Simulation summary

Formula, System, Functional, Length of the new Ga-N bond in the product [Å], Length of the new H-O bond in the product [Å]
α-cristobalite SiO2(101) surface with 4.9 single silanol groups/nm², "reaction O-Ga(NMe2)2* + NH3 → O-Ga(NH2)(NMe2)* + HNMe2 (co-reactant's ligand exchange; following O-H* + Ga(NMe2)3 → O-Ga(NMe2)2* + HNMe2; the grafted Ga is bonded to one O and one OH of the surface), simulation box cross-sectional area: 1.63 nm2", r2SCAN+rVV10, 1.84, 1.00